DFT results

## Na$_{2}$ZnSi$_{2}$O$_{6}$ (Fdd2)
r²SCAN results
Zn NQCC (absolute value): 7.72 MHz
highest Zn NQR frequency: 2.20 MHz
Si-site V$_{zz}$: -3.43 ×10²¹ V/m²
EFG asymmetry parameter η at the Si site: 0.74

## Zn$_{2}$As$_{2}$O$_{7}$ (C2/c)
r²SCAN results
As NQCC (absolute value): 95.4 MHz
highest As NQR frequency: 48.6 MHz

## zirconium bismuth antimonide (Zr$_{4}$Bi$_{2}$Sb) (I-42d)
r²SCAN results
Bi NQCC (absolute value): 98.5 MHz
highest Bi NQR frequency: 15.3 MHz
Sb-site V$_{zz}$: 5.69 ×10²¹ V/m²
EFG asymmetry parameter η at the Sb site: 0.00
Sb NQCC (absolute value): 74.7 MHz
highest Sb NQR frequency: 22.4 MHz

## Nb-V-Ga compound NbVGa$_{2}$ (P4/mmm)
r²SCAN results
V NQCC (absolute value): 3.74 MHz
highest V NQR frequency: 0.802 MHz
Ga-site V$_{zz}$: -8.09 ×10²¹ V/m²
EFG asymmetry parameter η at the Ga site: 0.28
Ga NQCC (absolute value): 33.4 MHz
highest Ga NQR frequency: 16.9 MHz

## InGeTe$_{3}$ (P-31m)
r2SCAN+rVV10 results
Ge NQCC (absolute value): 22.7 MHz
highest Ge NQR frequency: 3.78 MHz
Te-site V$_{zz}$: 37.5 ×10²¹ V/m²
EFG asymmetry parameter η at the Te site: 0.05

## Nb-V-Mo compound NbV$_{2}$Mo$_{2}$ (R-3m)
r²SCAN results
V NQCC (absolute value): 0.844 MHz
highest V NQR frequency: 0.181 MHz
Mo-site V$_{zz}$: -2.92 ×10²¹ V/m²
EFG asymmetry parameter η at the Mo site: 0.00
Mo NQCC (absolute value): 1.55 MHz
highest Mo NQR frequency: 0.466 MHz

## La-Co-Ga compound La$_{3}$CoGa (C2/m)
r²SCAN results
Ga NQCC (absolute value): 16.1 MHz
highest Ga NQR frequency: 8.60 MHz

## manganese niobium oxide (MnNbO$_{4}$) (I-4m2)
r2SCAN+U results
Nb NQCC (absolute value): 33.4 MHz
highest Nb NQR frequency: 5.57 MHz

## La2Cu4InSn3 (P-4m2)
r²SCAN results
In NQCC (absolute value): 242 MHz
highest In NQR frequency: 40.4 MHz

## Hf6RuZn (I4/mmm)
r²SCAN results
Zn NQCC (absolute value): 8.73 MHz
highest Zn NQR frequency: 2.62 MHz

## Sc-Cu-Au-Al compound Sc$_{4}$Cu$_{2}$AuAl (R-3m)
r²SCAN results
Al NQCC (absolute value): 2.42 MHz
highest Al NQR frequency: 0.726 MHz

## HfGeS (I4/mmm)
r²SCAN results
Ge NQCC (absolute value): 57.4 MHz
highest Ge NQR frequency: 9.50 MHz
S-site V$_{zz}$: -2.17 ×10²¹ V/m²
EFG asymmetry parameter η at the S site: 0.00
S NQCC (absolute value): 3.65 MHz
highest S NQR frequency: 1.82 MHz

## Li$_{2}$(BF$_{4}$)F (I4$_{1}$/amd)
r²SCAN results
B NQCC (absolute value): 0.081 MHz
highest B NQR frequency: 0.040 MHz

## Sr-Zn-Bi compound SrZn$_{2}$Bi$_{2}$ (P-3m1)
r2SCAN+rVV10 results
Zn NQCC (absolute value): 1.32 MHz
highest Zn NQR frequency: 0.396 MHz
Bi-site V$_{zz}$: -13.5 ×10²¹ V/m²
EFG asymmetry parameter η at the Bi site: 0.00
Bi NQCC (absolute value): 138 MHz
highest Bi NQR frequency: 23.0 MHz

## Ni-Zn-Ga compound NiZnGa (Pmmm)
r²SCAN results
Zn NQCC (absolute value): 31.5 MHz
highest Zn NQR frequency: 9.16 MHz
Ga-site V$_{zz}$: 16.2 ×10²¹ V/m²
EFG asymmetry parameter η at the Ga site: 0.59
Ga NQCC (absolute value): 66.8 MHz
highest Ga NQR frequency: 35.3 MHz

## In(SH)S (Pmn2$_{1}$)
r²SCAN results
H NQCC (absolute value): 0.108 MHz
highest H NQR frequency: 0.082 MHz

## KNa$_{2}$PO$_{3}$S (Cm)
r²SCAN results
S NQCC (absolute value): 25.3 MHz
highest S NQR frequency: 12.7 MHz

## Sr$_{2}$SbO$_{2}$Te$_{2}$ (C2/m)
r2SCAN+rVV10 results
Sb NQCC (absolute value): 77.5 MHz
highest Sb NQR frequency: 21.7 MHz
O-site V$_{zz}$: 6.65 ×10²¹ V/m²
EFG asymmetry parameter η at the O site: 0.07
O NQCC (absolute value): 4.11 MHz
highest O NQR frequency: 1.23 MHz

## Pt-Zn-Ga compound PtZnGa (P4$_{2}$/mmc)
r²SCAN results
Ga NQCC (absolute value): 2.98 MHz
highest Ga NQR frequency: 1.49 MHz

## nickel vanadium telluride (NiVTe) (P-3m1)
r2SCAN+rVV10 results
V NQCC (absolute value): 8.15 MHz
highest V NQR frequency: 1.75 MHz
Te-site V$_{zz}$: -7.17 ×10²¹ V/m²
EFG asymmetry parameter η at the Te site: 0.00

## RbBa3BiO6 (R-3c)
r²SCAN results
Ba NQCC (absolute value): 95.9 MHz
highest Ba NQR frequency: 48.2 MHz
Bi-site V$_{zz}$: 2.43 ×10²¹ V/m²
EFG asymmetry parameter η at the Bi site: 0.00
Bi NQCC (absolute value): 24.8 MHz
highest Bi NQR frequency: 4.14 MHz

## calcium yttrium indium oxide (Ca$_{2}$YInO) (P4/mmm)
r²SCAN results
O NQCC (absolute value): 0.792 MHz
highest O NQR frequency: 0.238 MHz

## RbLiPaS3 (Cmcm)
r2SCAN+rVV10 results
Li NQCC (absolute value): 0.051 MHz
highest Li NQR frequency: 0.029 MHz

## hafnium zirconium antimonide (HfZr$_{3}$Sb$_{4}$) (R3)
r²SCAN results
Zr NQCC (absolute value): 12.7 MHz
highest Zr NQR frequency: 3.82 MHz